First-principles data

Within PBEsol, a Sn atom occupying a Ga lattice site (Sn_Ga) in tetragonal Sc2AgGa (No. 123) (1 out of 8) is found to have a mean density of states in a window of roughly ±0.4 eV centred on EF of 0.771 states/eV per atom.